DFT results

Within r2SCAN+rVV10, FeIn2Se3S (R3m) (remark: the magnetic order is undecided) is found to have a largest site-resolved magnetic moment of 3.46 Bohr magnetons and a magnetization of 0.00 T.
Ba2OsC2 (Cmc21) was studied in r2SCAN, where its D_calc equals 7.02 g/cm^3, its energy relative to competing phases equals 62 meV per atom, its cohesive energy Ec equals 5.51 eV/atom and its DOS at EF equals 0.29 per eV per atom.
Within r2SCAN, K4Sr4TiNb4Tc3O24 (P-43m) is found to have a volume of 12.5 Å³/atom.
Within r2SCAN+rVV10, LaHf3As4 (Pmmn) is found to have an E_f of -1.26 eV/atom.
NiZrF7 (P21) was studied in r2SCAN+U+rVV10, where its volume equals 12.0 Å³/atom.
Within r2SCAN+rVV10, GaHF4 (R3c) is found to have an E_f of -2.48 eV/atom.
Co4ZnGa3 (1 1 0) (Im-3m) was studied in r2SCAN, where its specific surface energy equals 1.69 J/m².
Within r2SCAN+U, CoMnBO5 (P21/c) is found to have a net magnetic moment μ of 0.00 μB/atom.